Simulation summary

orthorhombic CdGdCsSe$_3$ in No. 63
functional: BEEF-vdW
calculated minimum direct band gap: 1.25 eV
measured: band gap 2.54 eV (single crystal, (001) face)